First-principles data

formula & space group & case & functional & remark & result \\
\hline
vacancy-compensated Co-doped Pca2₁ Hf$_{0.5}$Zr$_{0.5}$O$_2$, Co on 6.25% of cation sites and vacancies on 3.12% of O sites & - & stress-free, one quasi-random Hf15Zr15Co2O62 cell, uniform polarization reversal with oxygen crossing the cation planes, through Pbcm & HSE06 on r2SCAN+rVV10 geometries & not checked against measurements & switching barrier 184.4 meV per formula unit \\
clean amorphous HfO$_2$ & - & MoCl5 adsorbed on a full inhibitor layer of butanethiol (bound by BuSH → C4H9S* + H*; 0.8 per nm²), 1.19 nm² cell & rev-vdW-DF2//r2SCAN+rVV10 & not checked against measurements; includes a rearrangement of the surface; one patch of a glass that a learned potential made & molecular adsorption energy (negative if bound) -2.30 eV \\
gas-phase electron-impact dissociative ionization AsO$_2$I + e⁻ → O⁺ + AsOI + 2e⁻ & - & - & r2SCAN-D4//ωB97X-D3(BJ) & not checked against measurements & thermochemical threshold energy at 0 K 16.81 eV \\
gaseous Ga(CH2tBu)Cl2 & - & name: dichloro(neopentyl)gallium & r2SCAN-D4//ωB97X-D3(BJ) & this method's mean absolute error is over its lab check's limit & vertical ionization energy 9.73 eV \\
Si(100) 2×1 with both atoms of every dimer bearing one H & - & etch step (*Si)2(*SiH)CH + H2O2(g) → (*Si)2CH(OH) + *SiH(OH) (H2O2 breaking the C-Si dimer bond; C in place of the reacting Si atom), 1.18 nm² cell & r2SCAN+rVV10 & - & zero-point correction to the reaction energy (from the separated reactants to the product) 0.10 eV \\
bixbyite In$_2$O$_3$ & No. 206 & point defect W$_{In}$, C2-symmetric In site, charge +3, no free-carrier scattering, 1e20 defects/cm³ & HSE06 (partly with r2SCAN force constants) + T-matrix and Boltzmann transport & the same calculation in r2SCAN missed its lab check on dopants that give free carriers; the defect's scattering is probably a little low & mean phonon-defect scattering rate from the force-constant change alone (0.5 THz) 0.079 ns⁻¹; mean phonon-defect scattering rate from the force-constant change alone (1 THz) 1.2 ns⁻¹; mean phonon-defect scattering rate from the force-constant change alone (1.5 THz) 5.9 ns⁻¹; mean phonon-defect scattering rate from the force-constant change alone (2 THz) 22 ns⁻¹; mean phonon-defect scattering rate from the force-constant change alone (3 THz) 120 ns⁻¹; mean phonon-defect scattering rate from the force-constant change alone (4 THz) 120 ns⁻¹ \\
surface reaction CH$_3$OH(ads) + F(ads) → CH$_3$O(ads) + HF(ads) on Mo(110) bearing 7.1 preadsorbed F per nm² & - & 1.12 nm² cell & rev-vdW-DF2 & this method missed its lab check on clean surfaces' barriers; the layer rearranges into a higher form than its reference, and a lower one may exist & activation barrier from the separately adsorbed reactants 0.49 eV; energy of the transition state less that on the clean surface, both relative to the gas 0.27 eV \\
fluorinated hexagonal La2O3(0001), with 15.0 F per nm² & - & surface O atom (bonded to 4 La; 2.3 Å below the surface's top heavy atom) & r2SCAN ΔSCF on r2SCAN+rVV10 geometries & its lab check passed, but had no case like this; one of several forms of this termination; the surface is metastable, as it has a lower form; the substrate's O line converged slowly; a little less sure, as it converged slowly & core-level O 1s binding-energy shift (relative to the substrate's own line) 0.19 eV; final-state (screening) part of the O 1s shift (relative to the substrate's own line) 0.35 eV \\
amorphous Y2Si2O7 & - & reaction Y-O + H2O → Y-OH + H-O of one molecule with one Y-O bond, at one 2.26 Å bond picked for a low product, with the attacked Y bonded to 8 O, and the leaving O to 1 Si and 2 Y at angles of 98° and 141° to the bond & r2SCAN on r2SCAN+rVV10 geometries & barely checked against measurements; a learned potential made the glass; other bonds change too; probably about 0.2 eV too low, to judge by coupled cluster on molecules; the search is unsure in glasses with a metal; the attacked bond doesn't fully break; a higher saddle may lie on the way & transition-state energy (relative to the free gas and the empty glass) -0.68 eV; activation barrier (from the molecule's lowest state beside the bond) 0.80 eV \\
van der Waals stack of 4 WSe$_2$ layers ordered AbA, BcB, CaC, AbA from the bottom up & - & sites lettered from the bottom, anions in capitals, doped by two symmetric gates, carriers at 300 K, atoms held fixed & DFT-LDA & not checked against measurements; rough if the carriers fill a light pocket & Fermi level minus the valence band maximum with 3×10¹³ holes per cm² -71 meV; Fermi level minus the valence band maximum with 1×10¹³ holes per cm² -14 meV; Fermi level minus the valence band maximum with 0.3×10¹³ holes per cm² 27 meV; Fermi level minus the conduction band minimum with 0.3×10¹³ electrons per cm² -63 meV; Fermi level minus the conduction band minimum with 1×10¹³ electrons per cm² -29 meV; Fermi level minus the conduction band minimum with 3×10¹³ electrons per cm² 8 meV \\
beryllium atom replacing indium in a free-standing InSe monolayer & - & - & r2SCAN+rVV10 & a lower bound, as the guest's own compounds aren't counted; not checked against measurements & formation energy when neutral (In-rich, with Be from hcp Be) 0.95 eV; formation energy when neutral (Se-rich, with Be from hcp Be) -0.25 eV \\
OH-terminated amorphous SiO$_2$ (4.1 OH nm⁻²) & - & MoO2Cl2 adsorbed on a full inhibitor layer of hexamethyldisilazane (bound by SiMe3(NHSiMe3) + H* → SiC3H9* + SiC3H11N; 2.8 per nm²), 1.45 nm² cell, gas at 10 Pa & transition-state theory on HSE06-D3(BJ)//r2SCAN+rVV10 & not checked against measurements; one patch of a glass that a learned potential made; the slab has a lower form; with estimated vibrations & log10 of the equilibrium fractional coverage by the intact molecule, ignoring reactions (400 °C) -9.3 \\
Ti$_5$Si$_3$ & No. 193 & point defect Si$_{Ti}$, site of multiplicity 6 and symmetry m2m & PBEsol + dilute-defect thermodynamics with r2SCAN vibrations & not checked against measurements & log10 of the equilibrium concentration per lattice site at 400 °C (stoichiometric crystal) -28.5; log10 of the equilibrium concentration per lattice site at 400 °C (0.2 at.% excess Si) -15.6; log10 of the equilibrium concentration per lattice site at 400 °C (0.2 at.% excess Ti) -36.5 \\
low-density amorphous InGaZnO$_4$ (5.53 g/cm³) & - & Zn atom (bonded to 4 O; 3.24 Å from the defect) at interstitial H (charge -1; as H on metal; nearest metals Zn at 1.7 Å, Ga at 1.8 Å, Zn at 2.2 Å, Ga at 2.9 Å and Ga at 3.1 Å) & r²SCAN & such values missed their lab check; a learned potential made the glass; usually not the lowest form at this charge & quadrupole coupling C_Q of ⁶⁷Zn 29.8 MHz; field-gradient asymmetry η 0.24 \\
cubic AlAs & - & point defect Mg$_{i}$ & r2SCAN with HSE06 band edges & a lower state may be missing; the guest may have taken a host atom's site & transition level above valence band (+2/0) 1.75 eV; transition level below conduction band (+2/0) 0.34 eV \\
Cl on O's site in amorphous In-Zn oxide (In:Zn = 1:1) & - & - & HSE06 (relaxed in HSE06) & a learned potential made the glass; not checked against measurements; some sites trap no further electrons; some of its traps are shallow in r2SCAN, and may ionise in a larger cell & standard deviation over sites of the transition level (+1/-1) 0.32 eV \\
Al(N(CH$_3$)$_2$)3Cl* → Al(N(CH$_3$)$_2$)3* + Cl* on the Al-terminated Al$_3$Ti(110) surface & - & - & rev-vdW-DF2 & this method puts whole depositions too far uphill & reaction energy (each species adsorbed separately) -0.14 eV \\
WCl$_5$ adsorbed on the clean m-ZrO$_2$(-111) surface & - & coverage 0.75 per nm², reacted: split into WCl4 (on O and Zr) and Cl (on Zr), 1 W-Cl bond opened & rev-vdW-DF2//r2SCAN+rVV10 & not checked against measurements; other products may be lower & reactive adsorption energy from the gas (negative if exothermic) -3.36 eV \\
aqueous cleavage of the Si-O bond of Si(OSi(OH)3)2F-OSi(OH)3 (a cluster model of SiO2) by F⁻ & - & 3 further explicit waters, etchant at 1 mol/L, associative path & LC-ωPBE-D3(BJ)/SMD//B3LYP-D4 & this method missed its lab check; the change with temperature is unreliable & log10 of the Eyring rate per bond in s⁻¹ (80 °C, 1 mol/L of etchant) 1.6 \\
HCl adsorbed on the hydroxylated bixbyite Y$_2$O$_3$ (111) surface (3.1 bridging OH nm⁻²) & - & coverage 0.52 per nm², intact & RPA@PBEsol//r2SCAN+rVV10 & not checked against measurements; at best metastable, as a reacted form is lower in r2SCAN+rVV10 & adsorption energy (negative if bound) -0.23 eV \\
one K atom on free-standing monolayer 1H-WSe2 with two neighbouring empty Se columns & - & - & r2SCAN+rVV10 & this method missed its lab check & binding energy (at its deepest site, against the free atom, positive if bound) 2.75 eV; energy relative to the free atom (at the transition state for passing through) -0.59 eV; energy relative to bulk K (at its deepest site) -1.83 eV; energy relative to bulk K (at the transition state for passing through) 0.33 eV; energy relative to an adatom on the pristine sheet (at its deepest site) -1.53 eV; energy relative to an adatom on the pristine sheet (at the transition state for passing through) 0.63 eV \\
RuH$_2$(PF$_3$) on the Ru/Si-terminated CsCl-type RuSi(110) surface & - & - & rev-vdW-DF2 & this method missed its lab check & formation energy (against Ru(s), HF(g), PH3(g) and H2(g)) -2.36 eV \\
TiCp(OMe)3 adsorbed on bare Cu(111) & - & coverage 1.14 per nm², intact & rev-vdW-DF2 & - & shortest bond from adsorbate O to surface Cu 2.23 Å \\
gaseous HfH2F2 & - & name: difluorodihydridohafnium & binary-encounter-Bethe (BEB) theory on Hartree-Fock orbitals with an ωB97M-V threshold & not checked against measurements; Hartree-Fock's electronic state may differ from DFT's & peak total electron-impact ionization cross section 6.30 Å²; electron energy at the peak of the ionization cross section 92 eV \\